Calculated properties

crystal & case & method & remark & result \\
\hline
*AlHCl → *AlH + *Cl on Ni2Al3(10-11) (Al-terminated) & - & rev-vdW-DF2 & this method missed its lab check & barrier height from the adsorbed reactant to the transition state 0.23 eV \\
reaction Ir(MeCp)(chd)* → Ir(cyclo[C(CH2)CHCHCHCH])(chd)* + H* on Ir(211) precovered with 7.7 O per nm² & 1.82 nm² cell, chd: 1,3-cyclohexadiene & RPBE//rev-vdW-DF2 & an adsorbate's ring lies on the surface, and has nearly left its metal; an adsorbed state may be short-lived; the reactant is unbound in this method, so this means little & barrier height from the adsorbed reactant to the transition state 1.63 eV \\
SiHOCH(CH3)2(ads) → SiOCH(CH3)2(ads) + H(ads) on C54-TiSi2(131) (Si/Ti termination, a < b < c) & - & r²SCAN+rVV10//rev-vdW-DF2 & the same calculation in rev-vdW-DF2 missed its lab check & barrier height from the adsorbed reactant to the transition state 0.68 eV \\
elementary step MoO2Cl2* → MoOCl2* + O* on Al-covered Mo(110) with 14.3 preadsorbed Al atoms per nm² & A = 1.12 nm² & optB88-vdW//rev-vdW-DF2 & the same calculation in rev-vdW-DF2 missed its lab check on clean surfaces' barriers; it may split as it lands & barrier height from the adsorbed reactant to the transition state 0.54 eV \\
SiH2Cl2* dissociating to SiH2Cl* and Cl* on δ-Ni2Si(100) (b < a < c), Ni-terminated and precovered with 22.9 Ni/nm² & A = 1.05 nm² & r²SCAN+rVV10//rev-vdW-DF2 & the same calculation in rev-vdW-DF2 missed its lab check on clean surfaces' barriers; may include the slab's own magnetism; an adsorbed state may be short-lived; it may split as it lands; the path may rise further; only an estimate, as no saddle converged; further bonds break past the saddle & barrier height from the adsorbed reactant to the transition state 0.04 eV \\
elementary step Si3H8(ads) → SiH3SiHSiH3(ads) + H(ads) on NiSi(111) terminated by both Ni and Si, at a 1-dimethylamino-2-propoxide precoverage of 1.9 nm⁻² & 1.54 nm² cell, dmap: 1-dimethylamino-2-propoxide & rev-vdW-DF2 & this method missed its lab check on clean surfaces' barriers; an adsorbed state may be short-lived; it may split as it lands; the layer has a lower arrangement that the search missed & barrier height from the adsorbed reactant to the transition state 0.20 eV \\
reaction Zr(N(CH3)2)3* → Zr(N(CH3)2)2* + N(CH3)2* on Al-terminated D023-ZrAl3(110) & - & rev-vdW-DF2 & this method missed its lab check & barrier height from the adsorbed reactant to the transition state 0.94 eV \\
dissociation of adsorbed CH3C(CH3)CH3 into adsorbed CH3C(CH2)CH3 and H on the Hf/N-terminated HfN(100) surface & - & optB88-vdW//rev-vdW-DF2 & the same calculation in rev-vdW-DF2 missed its lab check & barrier height from the adsorbed reactant to the transition state 1.35 eV \\
Ru(0001) surface reaction Ru(cymene)(chd)* → Ru(cyclo[C(C(CH3)2)CHCHC(CH3)CHCH])(chd)* + H* in the presence of 5.7 CO per nm² & 1.59 nm² cell, chd: 1,3-cyclohexadiene, cymene: p-cymene & rev-vdW-DF2 & this method missed its lab check on clean surfaces' barriers & barrier height from the adsorbed reactant to the transition state 0.43 eV; ΔΔE_TS (covered − clean, each vs. gas phase) -0.05 eV \\
H-transfer step from adsorbed CH3NCH2 to the Pt(111) surface, CH3NCH2* → CH2NCH2* + H* & - & optB88-vdW//rev-vdW-DF2 & the same calculation in rev-vdW-DF2 missed its lab check & barrier height from the adsorbed reactant to the transition state 0.74 eV; apparent activation barrier, referenced to the gas-phase reactant -0.81 eV \\
reaction CH3* → CH2* + H* on Si-terminated PtSi(011) (axes b < a < c) precovered with 3.8 CH3 per nm² & A = 1.58 nm² & RPBE//rev-vdW-DF2 & - & barrier height from the adsorbed reactant to the transition state 2.02 eV; activation energy of the reverse reaction from the separately adsorbed products 1.15 eV; ΔΔE_TS (covered − clean, each vs. gas phase) 0.11 eV \\
reaction AlCpCl2* → AlCpCl* + Cl* on Al/Cu-terminated η2-CuAl(001) (axes b < c < a) & - & rev-vdW-DF2 & this method missed its lab check; the top lies below the separated reactants or products & barrier height from the adsorbed reactant to the transition state 0.31 eV; apparent activation barrier, referenced to the gas-phase reactant -1.96 eV \\